DFT results

1. CH3C(O)CHCCH2 on the Si-terminated IrSi(011) surface (axes b < a < c): detailed balance with unit sticking on r2SCAN+rVV10//rev-vdW-DF2 (remark: the same calculation in rev-vdW-DF2 missed its lab check on binding energies) log10(k_des/s⁻¹) at 200 °C -14.4, log10(k_des/s⁻¹) at 300 °C -8.4, log10(k_des/s⁻¹) at 400 °C -4.2
2. AlHBr2 on the Al-terminated (110) surface of Al3Ta: detailed balance with unit sticking on r2SCAN+rVV10//rev-vdW-DF2 (remark: the same calculation in rev-vdW-DF2 missed its lab check on binding energies) log10(k_des/s⁻¹) at 200 °C -9.0, log10(k_des/s⁻¹) at 300 °C -4.5, log10(k_des/s⁻¹) at 400 °C -1.3
3. adsorbed BH3 on Ni(111): detailed balance with unit sticking on r2SCAN+rVV10//rev-vdW-DF2 (remark: the same calculation in rev-vdW-DF2 missed its lab check on binding energies) log10(k_des/s⁻¹) at 200 °C -10.3, log10(k_des/s⁻¹) at 300 °C -5.6, log10(k_des/s⁻¹) at 400 °C -2.3
4. Al(Me-amd)(CH3)2 adsorbed on Al/Sc-terminated Al3Sc(111), Me-amd: N,N'-dimethylacetamidinate: detailed balance with unit sticking on r2SCAN+rVV10//rev-vdW-DF2 (remark: the same calculation in rev-vdW-DF2 missed its lab check on binding energies) log10(k_des/s⁻¹) at 200 °C 7.0, log10(k_des/s⁻¹) at 300 °C 9.4, log10(k_des/s⁻¹) at 400 °C 11.1
5. cyclo[C(CH2CH3)CH2CH2CHCHCH]* on Ru(10-15): detailed balance with unit sticking on RPBE//rev-vdW-DF2 (remark: the same calculation in rev-vdW-DF2 missed its lab check on binding energies) log10(k_des/s⁻¹) at 200 °C 3.7, log10(k_des/s⁻¹) at 300 °C 6.3, log10(k_des/s⁻¹) at 400 °C 8.0
6. CH2NH on β-Mo2N(001) with both Mo and N atoms in the terminating layer: detailed balance with unit sticking on RPBE//rev-vdW-DF2 (remark: the same calculation in rev-vdW-DF2 missed its lab check on binding energies) log10(k_des/s⁻¹) at 200 °C 2.2, log10(k_des/s⁻¹) at 300 °C 4.9, log10(k_des/s⁻¹) at 400 °C 6.8
7. PtF3 on the Si-terminated PtSi(011) surface (axes b < a < c): detailed balance with unit sticking on RPBE//rev-vdW-DF2 (remark: the same calculation in rev-vdW-DF2 missed its lab check on binding energies; some starts fell apart, so it may be short-lived) log10(k_des/s⁻¹) at 200 °C -27.8, log10(k_des/s⁻¹) at 300 °C -19.9, log10(k_des/s⁻¹) at 400 °C -14.4
8. TaCp(CO)4 adsorbed on Si-terminated TaSi2(10-12): detailed balance with unit sticking on optB88-vdW//rev-vdW-DF2 (remark: the same calculation in rev-vdW-DF2 missed its lab check on binding energies; the surface itself rearranges) log10(k_des/s⁻¹) at 200 °C 7.3, log10(k_des/s⁻¹) at 300 °C 9.5, log10(k_des/s⁻¹) at 400 °C 11.0
9. cyclo[CH2CH2CH2CH2CH2]* on Si-terminated tetragonal MoSi2(112): detailed balance with unit sticking on optB88-vdW//rev-vdW-DF2 (remark: the same calculation in rev-vdW-DF2 missed its lab check on binding energies) log10(k_des/s⁻¹) at 200 °C 10.6, log10(k_des/s⁻¹) at 300 °C 11.4, log10(k_des/s⁻¹) at 400 °C 12.0
10. adsorbed Ir(CH2CHCH2)(CO)3 on Ir(111): detailed balance with unit sticking on RPBE//rev-vdW-DF2 (remark: the same calculation in rev-vdW-DF2 missed its lab check on binding energies; a bond is so stretched that an adsorbate may be little more than its pieces; a ligand is bound by another atom than usual; some starts fell apart, so it may be short-lived) log10(k_des/s⁻¹) at 200 °C 1.6, log10(k_des/s⁻¹) at 300 °C 4.8, log10(k_des/s⁻¹) at 400 °C 7.0
11. HF on Ni/Si-terminated NiSi(111): detailed balance with unit sticking on rev-vdW-DF2 (remark: this method missed its lab check on binding energies) log10(k_des/s⁻¹) at 200 °C 11.7, log10(k_des/s⁻¹) at 300 °C 12.0, log10(k_des/s⁻¹) at 400 °C 12.2
12. HCN on the Al-terminated (001) surface of θ-phase CuAl2: detailed balance with unit sticking on optB88-vdW//rev-vdW-DF2 (remark: the same calculation in rev-vdW-DF2 missed its lab check on binding energies; the surface itself rearranges) log10(k_des/s⁻¹) at 200 °C -2.2, log10(k_des/s⁻¹) at 300 °C 1.2, log10(k_des/s⁻¹) at 400 °C 3.5
13. SiH2Cl2 on Si-terminated HfSi(210) (b < c < a setting): detailed balance with unit sticking on r2SCAN+rVV10//rev-vdW-DF2 (remark: the same calculation in rev-vdW-DF2 missed its lab check on binding energies) log10(k_des/s⁻¹) at 200 °C -1.4, log10(k_des/s⁻¹) at 300 °C 1.7, log10(k_des/s⁻¹) at 400 °C 3.9
14. adsorbed CH3CHCHC(CH3)O on Mo(110): detailed balance with unit sticking on rev-vdW-DF2 (remark: this method missed its lab check on binding energies) log10(k_des/s⁻¹) at 200 °C -13.4, log10(k_des/s⁻¹) at 300 °C -7.6, log10(k_des/s⁻¹) at 400 °C -3.6
15. CH4 on Co/Si-terminated CoSi(100): detailed balance with unit sticking on r2SCAN+rVV10//rev-vdW-DF2 (remark: the same calculation in rev-vdW-DF2 missed its lab check on binding energies; the slab's lower magnetic state isn't used) log10(k_des/s⁻¹) at 200 °C 10.7, log10(k_des/s⁻¹) at 300 °C 11.1, log10(k_des/s⁻¹) at 400 °C 11.3
16. CH3NH2 on δ-Ni2Si(100), Ni-terminated, in the b < a < c axis setting: detailed balance with unit sticking on optB88-vdW//rev-vdW-DF2 (remark: the same calculation in rev-vdW-DF2 missed its lab check on binding energies) log10(k_des/s⁻¹) at 200 °C 2.0, log10(k_des/s⁻¹) at 300 °C 4.5, log10(k_des/s⁻¹) at 400 °C 6.2
17. TiI4 adsorbate on (021)-oriented C49 TiSi2 terminated by its Si plane (lattice constants a < c < b): detailed balance with unit sticking on r2SCAN+rVV10//rev-vdW-DF2 (remark: the same calculation in rev-vdW-DF2 missed its lab check on binding energies; the surface itself rearranges) log10(k_des/s⁻¹) at 200 °C -3.2, log10(k_des/s⁻¹) at 300 °C 0.4, log10(k_des/s⁻¹) at 400 °C 3.0
18. AlCl3 on the Al-terminated (110) surface of Al3Ti: detailed balance with unit sticking on rev-vdW-DF2 (remark: this method missed its lab check on binding energies) log10(k_des/s⁻¹) at 200 °C -4.8, log10(k_des/s⁻¹) at 300 °C -1.2, log10(k_des/s⁻¹) at 400 °C 1.4
19. HN(CH3)2 on Al-terminated γ-TiAl(110): detailed balance with unit sticking on rev-vdW-DF2 (remark: this method missed its lab check on binding energies) log10(k_des/s⁻¹) at 200 °C 5.6, log10(k_des/s⁻¹) at 300 °C 7.5, log10(k_des/s⁻¹) at 400 °C 8.8
20. CpH adsorbed on W(110): detailed balance with unit sticking on rev-vdW-DF2 (remark: this method missed its lab check on binding energies) log10(k_des/s⁻¹) at 200 °C -9.5, log10(k_des/s⁻¹) at 300 °C -4.7, log10(k_des/s⁻¹) at 400 °C -1.4
21. adsorbed Ru(CO)4 on the Ru/Si-terminated (110) surface of CsCl-type RuSi: detailed balance with unit sticking on optB88-vdW//rev-vdW-DF2 (remark: the same calculation in rev-vdW-DF2 missed its lab check on binding energies) log10(k_des/s⁻¹) at 200 °C -15.7, log10(k_des/s⁻¹) at 300 °C -9.9, log10(k_des/s⁻¹) at 400 °C -5.8
22. Al(EtCp) adsorbed on Al-terminated RuAl(100): detailed balance with unit sticking on optB88-vdW//rev-vdW-DF2 (remark: the same calculation in rev-vdW-DF2 missed its lab check on binding energies) log10(k_des/s⁻¹) at 200 °C 7.6, log10(k_des/s⁻¹) at 300 °C 9.3, log10(k_des/s⁻¹) at 400 °C 10.5
23. cyclo[C(CHCH3)CHCHCHCH]* on Rh(111): detailed balance with unit sticking on RPBE//rev-vdW-DF2 (remark: the same calculation in rev-vdW-DF2 missed its lab check on binding energies) log10(k_des/s⁻¹) at 200 °C 2.0, log10(k_des/s⁻¹) at 300 °C 5.0, log10(k_des/s⁻¹) at 400 °C 7.1
24. HI on the Si-terminated (111) surface of CoSi2: detailed balance with unit sticking on optB88-vdW//rev-vdW-DF2 (remark: the same calculation in rev-vdW-DF2 missed its lab check on binding energies; some starts fell apart, so it may be short-lived) log10(k_des/s⁻¹) at 200 °C 11.4, log10(k_des/s⁻¹) at 300 °C 11.9, log10(k_des/s⁻¹) at 400 °C 12.2